* bare tungsten(110), HfCl4 adsorbed on a full inhibitor layer of p-toluidine (bound by toluidine → C7H8N* + ½ H2; 2.0 per nm²), cell footprint 1.48 nm²: rev-vdW-DF2//r2SCAN+rVV10 (remark: not checked against measurements) molecular adsorption energy (negative if bound) -1.16 eV
* clean TiN(100), methanesulfonic acid adsorbed, cell footprint 1.16 nm²: RPBE//r2SCAN+rVV10 (remark: not checked against measurements) molecular adsorption energy (negative if bound) 0.14 eV
* NH₂/NH-terminated amorphous Si₃N₄ (4.3 NH₂/nm², 4.3 NH/nm²), MoCl5 adsorbed on a full inhibitor layer of 2,2,6,6-tetramethyl-3,5-heptanedione (enol) (bound by Hthd + NH2* → C11H19O2* + NH3; 1.7 per nm²), cell footprint 1.16 nm²: optB88-vdW//r2SCAN+rVV10 (remark: not checked against measurements; its electronic state is in doubt; one patch of a glass that a learned potential made; the slab has a lower form) molecular adsorption energy (negative if bound) -0.94 eV
* bare Mo(110), methanethiol adsorbed, 1.12 nm² cell: RPBE//r2SCAN+rVV10 (remark: not checked against measurements) molecular adsorption energy (negative if bound) -0.87 eV